Simulation summary

Within transition-state theory on r2SCAN+rVV10 (no better than guessing on published processes), the initial uptake of MoCl5 after the inhibitor 3-hexyne (100 Pa; a full layer wherever it stays) on Mo(110) (clean) vs. a-TiO2 (4.1 OH nm⁻²) (precursor pressure at the surface 10 Pa) (remark: this method missed its lab check on sticking probabilities; first steps on ideal surfaces, not a film's selectivity; one patch of a glass that a learned potential made; this approach missed its lab check on selectivity; uptake on Mo(110) is rough; uptake on TiO2 is rough) is found to have a log10 of the relative uptake rate on Mo(110) versus TiO2 at 250 °C of 0.0.